[GGA-PBEsol] Co5V4Sb5 (I-4), point defect Hf_V, 1-in-8 replacement: substitution energy = -0.3 eV
[HSE] cubic CaSiO3 perovskite (Pm-3m), point defect Ir_Si, 1-in-7 replacement (remark: doubtful: it includes the strain energy of another functional's geometry): substitution energy = 7.9 eV
[MACE-MPA-0 (machine-learned potential)] InScLa2O6 (P21/c), point defect Sn_In, 1-in-4 replacement: substitution energy = 0.2 eV
[MACE-MPA-0 (machine-learned potential)] ordered Ga1.5Al0.5Se0.5Te2.5 (Cm), point defect S_Se, 1-in-5 replacement: substitution energy = 0.0 eV
[r²SCAN] Al6IrSi2 (P31m), point defect Pt_Ir, 1-in-6 replacement: substitution energy = 0.1 eV
[MACE-MPA-0 (machine-learned potential)] AgTi2 (I4/mmm), point defect Y_Ag, 1-in-9 replacement: substitution energy = 1.1 eV
[GGA-PBEsol] ordered Hg0.5Zn0.5C2N2Se2 (I-4), point defect Si_C, 1-in-8 replacement (remark: doubtful: the cell isn't fully relaxed): substitution energy = 0.7 eV
[r²SCAN+SOC] CaSr2NAs (Imma), point defect P_As, 1-in-8 replacement: substitution energy = 0.4 eV
[r²SCAN+SOC] Pb3Sn2S2Se3 (R3m), Bi substituting for S (next to 6 Pb), 1 in 8 (remark: doubtful): substitution energy = 1.9 eV
[r²SCAN] K2TlGaF6 (R-3), Br substituting for F, 1 in 18: substitution energy = 2.3 eV
[r²SCAN] Pd4La3Ge4 (C2/m), point defect Si_Ge (5-fold site), 1-in-12 replacement: substitution energy = -0.2 eV
[SevenNet-0+D3(BJ) (machine-learned potential)] Cs3TeO3F3 (R3), point defect S_F, 1-in-9 replacement: substitution energy = 4.3 eV
[r²SCAN] AlIn2Mg9 (P4/mmm), point defect Cd_Mg (site 1 of 4), 1-in-36 replacement: substitution energy = -0.1 eV
[r²SCAN] BaGa4O7 (Pmn21), Pb substituting for Ga (site 2 of 2), 1 in 16: substitution energy = 3.8 eV
[r²SCAN] HfSe3 (P21/m), point defect Ge_Se (site 1 of 3), 1-in-24 replacement (remark: doubtful: it includes the strain energy of another functional's geometry): substitution energy = 2.0 eV
[GGA-PBEsol] PbRa2TeO6 (Fm-3m), point defect Bi_Pb, 1-in-4 replacement (remark: doubtful): substitution energy = 0.5 eV